DFT results

r²SCAN run on Ag₄AlGa₃Te₈ in Cm, no. 8 finished: mean distance from Al to its 4 nearest neighbours = 2.665 Å, mean distance from Ga to its 4 nearest neighbours = 2.682 Å